α-cristobalite SiO2(101) with 4.9 single silanols per nm², band of the Si-O stretch of OH bonded to Si (mixed with the motion of the slab's own bonds; bend of OH bonded to Si; the higher in wavenumber of 2 such; 2 modes per cell) at the reacting site after the step O-H* + SiMe3(OEt) → O-SiMe2(OEt)* + CH4, 1.6 nm² cell
functional: PBEsol
remark: not checked against measurements; the product may have lower forms
I_IR per cell (E ⊥ surface): 10 km/mol